{"compound": "BaPtTeSe6", "space_group": "P312", "method": "DFT-PBEsol", "mean density of states in a window of roughly ±0.2 eV centred on EF [states/eV per atom]": 0.496}
{"compound": "intermetallic TmZnIn", "space_group": "P6_3/mmc", "method": "DFT-HSE06", "mean density of states in a window of roughly ±0.2 eV centred on EF [states/eV per atom]": 0.567, "spin polarization around the Fermi energy [%]": -31.27, "largest atomic spin magnetic moment [Bohr magnetons]": 1.138}
{"compound": "intermetallic TiCo5", "space_group": "Cm", "system": "+1.5% biaxial strain in the (010) plane, other dimensions held", "method": "MACE-MPA-0 (machine-learned potential)", "energy difference ΔE with respect to the unstrained lattice [meV atom⁻¹]": 6.280, "half-trace of the in-plane stress tensor (compression negative) [GPa]": 5.585}
{"compound": "Mg3SSe2", "space_group": "P3m1", "method": "HSE12", "average electron effective mass [m_e]": 0.23}